DFT results

crystal & space group & theory & CBM effective mass [m0] \\
\hline
Ba3Sc2O5F2 & I4/mmm & DFT-r2SCAN & 0.74 \\
Ac3CmZr4O14 & R-3m, rhombohedral & DFT-r2SCAN & 0.91 \\
Sr2InUO6 & P21/c & r2SCAN+U & 2.40 \\
CsKS & Pnma, orthorhombic & r2SCAN+rVV10 & 0.32 \\
NaBi3O4Cl2 & Amm2 & DFT-r2SCAN & 0.57 \\
F6RhTl2 & P-3m1, trigonal & DFT-r2SCAN & 46.00 \\
LuCmTe3 & Cmcm, orthorhombic & r2SCAN+rVV10 & 0.55 \\
Br6NiRbRh & P312, trigonal & r2SCAN+U+rVV10 & 6.60 \\